Calculated properties

reaction between adsorbed CH and one oxygen adatom giving adsorbed OH and a carbon adatom on the (321) face of molybdenum by r2SCAN+rVV10//rev-vdW-DF2 (remark: the same calculation in rev-vdW-DF2 missed its lab check) => transition-state energy relative to the separately adsorbed reactants 1.31 eV
reaction Ru(EtCp)(dmpd)* + O* → Ru(CH3C(CH2)CHC(CH2)CH2)(EtCp)* + OH* on Ru(10-15), dmpd: 2,4-dimethylpentadienyl by RPBE//rev-vdW-DF2 (remark: the barrier may be too low, as DFT didn't follow the whole path; the barrier may be far too high, as the path may not begin at the reactant's lowest pose) => transition-state energy relative to the separately adsorbed reactants 2.94 eV